Simulation summary

| Compound | System | Method | Length of the new B-Ge bond in the product [Å] | Length of the new Cl-Ge bond in the product [Å] |
|---|---|---|---|---|
| clean Ge(111) 2×2 surface with Ge adatoms | reaction BCl3(g) → BCl2* + Cl* (dissociative adsorption; BCl2 goes to the Ge rest atom and Cl to the Ge adatom) at an adatom and the nearest rest atom (bare Ge and bare Ge), periodic surface cell, 1.66 nm² | r²SCAN+rVV10 | 2.06 | 2.20 |